Computed values

[HSE06 on r2SCAN geometries] amorphous indium-gallium oxide (1:1 In:Ga), Ga atom (bonded to 4 O at 1.83 to 1.89 Å), defect-free, melt-quenched sample 5 (remark: such values missed their lab check; a learned potential made the glass; the sign means little, as η is near 1): quadrupole coupling C_Q of ⁷¹Ga = -12.4 MHz
[LAK on r2SCAN geometries] a-In–Ga–Zn–O with cation ratio In:Ga:Zn = 3:1:1, O atom (bonded to 3 In and 1 Zn; 3.15 Å from the defect) at an O vacancy holding one H (charge -1; as H on metal; the missing O was bonded to 3 In and 1 Zn; nearest metals In at 2.0 Å, Zn at 2.2 Å, In at 2.3 Å, In at 2.3 Å and Ga at 3.0 Å) (remark: such values missed their lab check; a learned potential made the glass; it may ionize in a larger cell; metals trap two of the electrons, and in HSE06 such forms are almost never as stable as charge +1; includes a lasting rearrangement of the glass): quadrupole coupling C_Q of ¹⁷O = 2.27 MHz
[r²SCAN] ordered Hf0.5Zr0.5O2 (space group #7), nitrogen–titanium complex (N(O)–Ti(Hf)), polar orthorhombic phase, Hf and Zr in alternate (001) planes, charge +1, on the O site with 2 Hf at 2.04 to 2.14 Å and 1 Zr at 2.17 Å, atom: N with 1 O at 1.51 Å, 1 Ti at 2.09 Å, 1 Hf at 2.18 Å and 1 Zr at 2.32 Å, part of the defect: Bader charge of N (ground state) = -0.91 e
[GGA-PBEsol] cubic zirconium nitride (space group #225), at a fixed hydrostatic pressure of −2 GPa: lattice constant a = 4.565 Å [measured: ZrN (fcc, Fm-3m) at ambient pressure: a = 4.577 Å]
[HSE06] rutile titanium dioxide (space group #136), iron atom occupying a titanium lattice site (Fe(Ti)), charge -1, spin 5/2, about D2h symmetry, nucleus: Ti with 6 O at 1.92 to 2.00 Å, 2.96 Å from the atom with the most spin, mean of 2 alike (remark: not checked against measurements; the sign means little, as η is near 1): quadrupole coupling eQVzz/h of ⁴⁷Ti = 18.8 MHz, field-gradient asymmetry η = 0.96
[GGA-PBEsol] single Ti adatom on monolayer MoS2 under 3% of biaxial tension (remark: the same calculation in r2SCAN+rVV10 missed its lab check on metal adatoms; functionals disagree on its spin): adsorption energy from the free atom (negative if bound) = -3.503 eV
[HSE06 on r2SCAN geometries] amorphous In-Ga-Zn oxide (In:Ga:Zn = 2:3:1), O atom (bonded to 2 In and 1 Ga at 1.91 to 2.05 Å), defect-free, quenched sample 4 (remark: such values missed their lab check; a learned potential made the glass): quadrupole coupling C_Q of ¹⁷O = 5.87 MHz
[optB88-vdW//rev-vdW-DF2] reaction of ZrBr4(g) with 2 SiCl4(g) and 6 H2(g) to give ZrSi2(s), 4 HBr(g) and 8 HCl(g) (remark: this method missed its lab check, putting depositions too far uphill): electronic reaction energy = 10.21 eV, reaction free energy with each gas at 1 bar (200 °C) = 7.92 eV, reaction free energy with each gas at 1 bar (300 °C) = 7.45 eV, reaction free energy with each gas at 1 bar (400 °C) = 6.99 eV
[HSE06] hexagonal La2O3 (space group P-3m1), Ge on La's site next to Y on La's site, charge 0, spin 1/2, about Cs symmetry, nucleus: La with 7 O at 2.38 to 2.72 Å, 3.91 Å from the atom with the most spin, mean of 2 alike (remark: this charge is never the stable one): net spin on the atom (in its Voronoi cell) = 0.004 electrons, net d spin on the atom (in its PAW sphere) = 0.002 electrons, net f spin on the atom (in its PAW sphere) = 0.001 electrons
[r²SCAN] beryllium-doped InSb (F-43m) with a dopant concentration of 4.5×10²⁰ atoms/cm³ (3.12% of the indium replaced), neutral dopants in a periodic supercell, lattice constants fixed at the undoped r2SCAN+rVV10 values, without SOC (remark: not checked against measurements): Fermi level below the valence band edge = 0.193 eV, Fermi level below the conduction band edge = 0.330 eV
[HSE06 ΔSCF on r2SCAN geometries] zinc-blende AlAs (space group F-43m), Te on As's site next to a vacancy of Al, charge -2, atom: Te with 3 Al at 2.63 Å, part of the defect (remark: such values missed their lab check, which had only other elements; one k-point can split like atoms by about 0.3 eV): core-level Te 3d binding-energy shift (relative to Te on As's site at charge +1) = -1.56 eV
[r2SCAN+rVV10 with HSE06 band edges] cristobalite-like germanium diselenide (space group #122), iridium atom occupying a germanium lattice site (Ir(Ge)) (remark: spin-orbit coupling matters here, and is left out; less sure for a partly filled d or f shell): transition level above valence band (+1/0) = 0.72 eV, transition level below conduction band (+1/0) = 1.66 eV, transition level above valence band (0/-1) = 1.23 eV, transition level below conduction band (0/-1) = 1.14 eV
[r²SCAN] amorphous gallium-zinc oxide (1:2 Ga:Zn), Zn atom (bonded to 4 O at 1.92 to 2.09 Å), defect-free, melt-quenched sample 6 (remark: such values missed their lab check; a learned potential made the glass): quadrupole coupling C_Q of ⁶⁷Zn = 34.9 MHz, field-gradient asymmetry η = 0.59
[ωB97M-V//r2SCAN+rVV10] InN(0001) surface with spectator H adatoms away from the reaction site, reaction NH3(g) + C2H5* → NH2* + C2H6(g) (exchange with a surface group; the molecule's H atom bonds to the surface group's C atom, and the rest of the molecule stays on the surface) at a surface In atom, fractional H surface coverage 0.75, In-H at a neighbouring site, slab supercell with 1.30 nm² surface area per side (remark: not checked against measurements): activation barrier (from the adsorbed state) = 1.66 eV, transition-state energy (relative to the separated reactants) = 0.01 eV, reverse barrier (from the adsorbed products) = 0.64 eV
[HSE06] Al on In's site with added F near the interface of amorphous HfO2 on amorphous In2O3, 0.3 Å into the amorphous In2O3 from interface 1 (remark: one site in one model; the glass itself may hold the carrier; the passivant doesn't stay bonded at the defect; includes a wider rearrangement of the stack; involves a charge at which the stack's own anions bond to each other; its depth differs with its charge; this method missed its lab check): transition level above valence band of amorphous In2O3 (+1/0) = 0.62 eV
[TASK] silicon vacancy near the interface between SiO2 and Si0.5Ge0.5(001) strained to the Si lattice, depth in Si0.5Ge0.5 = 7.9 Å relative to interface 1, first-shell neighbours 2×Ge, 2×Si (remark: one site in one model; the defect moves or rebonds away from this site; the same calculation in HSE06 missed its lab check): effective correlation energy U (charge -2) = 0.60 eV